Computed values

Within rev-vdW-DF2, H₂ on O-precovered Mo(110) (8.0 O/nm²) (1.12 nm² cell) (remark: this method missed its lab check on clean surfaces; it may split as it lands; it binds differently on the clean surface) is found to have a change in adsorption energy relative to the clean surface (positive = weaker binding) of 0.33 eV. gaseous Rh(O)H2⁻ (singlet, anion of: dihydridooxorhodium) was studied in PBE0-D3(BJ)//ωB97X-D3(BJ), where its ΔE_elec(triplet − singlet) equals 0.13 eV. the Σ19 (331)[1-10] symmetric tilt grain boundary in rock-salt TiC was studied in r²SCAN, where its shortest C–C interatomic distance equals 1.35 angstrom, its nearest-neighbor C-Ti distance (shortest) equals 2.02 angstrom and its shortest Ti–Ti interatomic distance equals 2.80 angstrom. Phosphorus at the nitrogen position (P_N) in beta-Si₃N₄ (P6₃/m, #176) (on the 6h site with 3 Si neighbours at a mean 1.74 Å, with the pure elements as reservoirs) was studied in rev-vdW-DF2 with HSE06 band edges (remark: not converged with the cell's size; not checked against measurements), where its formation energy (E_F = E_g/2) equals 4.87 eV and its q minimizing the formation energy E_f(q) at E_F = E_g/2 above the VBM equals 0.00 e. Within r2SCAN ΔSCF on r2SCAN+rVV10 geometries, an N atom (bonded to 2 C and Ta, and to Ru of the surface; one of 3 alike) of intact adsorbed Ta(NMe2)5 on bare Ru(0001) slab (coverage 0.99 per nm²) (remark: its lab check passed, but had no case like this; at best metastable, as a reacted form is lower) is found to have a N 1s core-level binding energy relative to E_F (calibrated against one experimental peak) of 398.35 eV. Within r2SCAN-D4//ωB97X-D3(BJ), WF₆ + SiH₄ → W(SiH₃)F₅ + HF (silylation, gas phase) (remark: not checked against measurements) is found to have an activation enthalpy ΔH‡ at 298 K for the singlet pathway from isolated reactants of 205.5 kJ/mol. Within HSE06 ΔSCF on r2SCAN+rVV10 geometries, a Cl atom (bonded to Hf of the surface) of reacted SiCl4 (split into Cl3Si (on O) and Cl (on Hf)) on a-HfO₂ functionalized with OH at 6.7 groups/nm² (coverage 0.84 per nm²) (remark: its lab check passed, but had no case like this; one small patch, and a learned potential made the glass; other products may be lower) is found to have a Cl 2p3/2 core ionization energy (relative to the vacuum level of the surface with no adsorbate, calibrated using one experimental peak) of 202.20 eV. Within r²SCAN, H at an interstitial site in amorphous In-Ga-Zn oxide (In:Ga:Zn = 4:2:3 at. ratio) (168-atom sample no. 3, Fermi level at the conduction band minimum, against ½H2) (remark: a learned potential made the glass; not checked against measurements; includes a lasting rearrangement of the glass) is found to have a defect formation energy at the lowest-energy site (q = -1, OH beside two trapped electrons) of -0.42 eV. A Zn atom (bonded to 4 O at 1.93 to 2.09 Å) in amorphous In-Ga-Zn-O (In:Ga:Zn = 2:1:1) (defect-free, quenched sample 2) was studied in LAK on r2SCAN geometries (remark: such values missed their lab check; a learned potential made the glass), where its ⁶⁷Zn NMR quadrupolar coupling parameter C_Q equals 16.2 MHz. cyclo[CH(SiI)CHCHCHCH]* → Cp* + SiI* on Ni-terminated δ-Ni₂Si(100) (* = adsorbed, axes b < a < c) was studied in harmonic transition-state theory on rev-vdW-DF2 (remark: this method missed its lab check on barriers), where its log10 of the forward rate coefficient in s⁻¹ at 200 °C equals 7.6, its log10 of the forward rate coefficient in s⁻¹ at 300 °C equals 8.6 and its log10 of the forward rate coefficient in s⁻¹ at 400 °C equals 9.4. A surface Ir atom (bonded to 9 Ir, and to Hf of the adsorbate; level with the adsorbate-free surface's top heavy atom; one of 3 alike) beside reacted HfI4 (split into HfI3 (on Ir) and I (on Ir)) on bare Ir(111) slab (coverage 0.98 per nm²) was studied in r2SCAN+rVV10 (remark: other products may be lower), where its Ir-Ir bond length (min) equals 2.65 angstrom, its maximum Ir–Ir bond length equals 2.79 angstrom and its surface–adsorbate Ir–Hf bond length equals 2.62 angstrom. Within optB88-vdW on rev-vdW-DF2 geometries, an ordered monolayer of the alkene C8H8 (Si-H* + R-CH=CH2 → Si-CH2CH2R*, R = phenyl) on H:Si(100)-(2×1) with one Si–H bond per dimer atom (3.38 molecules per nm², 2 per cell) (remark: not checked against measurements) is found to have a reaction energy per molecule relative to the uncoated surface and gas-phase molecules (negative = favorable) of -1.70 eV.